DFT results

We ran DFT (r2SCAN) on O₂Si (R-3) and found that its electronic permittivity is 1.93, its ionic permittivity is 1.32, its refractive index is 1.39, its birefringence is 0.010, its reflectance below the gap is 0.026 and its electronic polarisability is 3.03 Å³ per formula unit. In the lab, O2Si (amorphous) shows an electronic permittivity of 2.25. In the lab, O2Si (quartz, P3121) shows a refractive index of 1.54 (at 633 nm) and a size of the birefringence of 0.009 (approximate value). When Cr₂HgO₄ (Fd-3m) is calculated with r2SCAN+U and HSE06, the electronic permittivity is 5.10, the ionic permittivity is 7.18, the refractive index is 2.26, the birefringence is 0.000, the reflectance below the gap is 0.149 and the electronic polarisability is 11.3 Å³ per formula unit. We ran hybrid DFT (HSE06) on As₂Co₃O₈ (P2₁/c) and found that its electronic permittivity is 3.49, its refractive index is 1.87, its birefringence is 0.027, its reflectance below the gap is 0.092 and its electronic polarisability is 16.7 Å³ per formula unit. We ran r2SCAN+U and HSE06 on K2V3O8 (P4bm) and found that its electronic permittivity is 3.15, its ionic permittivity is 5.61, its refractive index is 1.77, its birefringence is 0.215, its reflectance below the gap is 0.078 and its electronic polarisability is 20.7 Å³ per formula unit. We ran DFT (r2SCAN) on BiGaPd₂Zr₂ (I-42d) and found that its electronic permittivity is 20.2, its ionic permittivity is 4.18, its refractive index is 4.50, its birefringence is 0.017, its reflectance below the gap is 0.405 and its electronic polarisability is 26.1 Å³ per formula unit. When Ag2SnF8 (C2/m) is calculated with hybrid DFT (HSE06), the electronic permittivity is 2.72, the refractive index is 1.65, the birefringence is 0.222, the reflectance below the gap is 0.060 and the electronic polarisability is 13.4 Å³ per formula unit. When Se₃SnSr₂ (C2/c) is calculated with r2SCAN and r2SCAN+rVV10, the electronic permittivity is 7.28, the ionic permittivity is 40.9, the refractive index is 2.70, the birefringence is 0.325, the reflectance below the gap is 0.211 and the electronic polarisability is 28.7 Å³ per formula unit. When InMg₂O₆Sb (R3) is calculated with DFT (r2SCAN), the electronic permittivity is 3.71, the ionic permittivity is 6.81, the refractive index is 1.93, the birefringence is 0.007, the reflectance below the gap is 0.100 and the electronic polarisability is 12.7 Å³ per formula unit. When CsLaS2 (R-3m) is calculated with hybrid DFT (HSE06), the electronic permittivity is 4.32, the refractive index is 2.08, the birefringence is 0.143, the reflectance below the gap is 0.123 and the electronic polarisability is 16.2 Å³ per formula unit. When Ni₂O₈P₂Sr (P-1) is calculated with hybrid DFT (HSE06), the electronic permittivity is 3.02, the refractive index is 1.74, the birefringence is 0.056, the reflectance below the gap is 0.073 and the electronic polarisability is 14.4 Å³ per formula unit. When N₂SSe₂Y₄ (C2/m) is calculated with hybrid DFT (HSE06), the electronic permittivity is 5.89, the refractive index is 2.43, the birefringence is 0.096, the reflectance below the gap is 0.173 and the electronic polarisability is 29.6 Å³ per formula unit. When ZnNiAl4O8 (R3m) is calculated with hybrid DFT (HSE06), the electronic permittivity is 3.23, the refractive index is 1.80, the birefringence is 0.007, the reflectance below the gap is 0.081 and the electronic polarisability is 13.5 Å³ per formula unit.